With DFT (r2SCAN), we obtain for Ni3Be2Zn2 (#139) a magnetization M of 0.0 Bohr magnetons per atom.
Calculations on the cadmium selenide (0001)–barium interface with r²SCAN with HSE06 band edges (remark: this method failed a lab check: a barrier's change between two contacts on one III–V crystal; this method failed a lab check: a barrier's change between two nitrides or other such compounds on Si or Ge) yield an n-type SBH of -0.444 eV and a p-type SBH of 1.86 eV.
Calculations on cubic calcium oxide (100) on an orthorhombic barium metasilicate (001) substrate with r²SCAN+rVV10 yield a work of separation (WoS) of 0.567 J/m², a closest atomic contact across the interface of 2.42 angstrom and an interface dipole barrier of 0.544 eV.
Calculations on orthorhombic Ba3P4(110) on a tetragonal germanium dioxide (110) substrate with r²SCAN+rVV10 yield a work of separation (WoS) of 1.07 J/m², a closest atomic contact across the interface of 2.58 angstrom and an interface dipole barrier of -2.33 eV.